Calculated properties

crystal	space group	case	theory	atomic volume [Å3/atom]
InGaAl2O6	Cm	-	DFT (LDA)	10
monoclinic AgAu2Pt3	C2	(001) biaxial strain, ε = -0.8%	EAM (force field)	16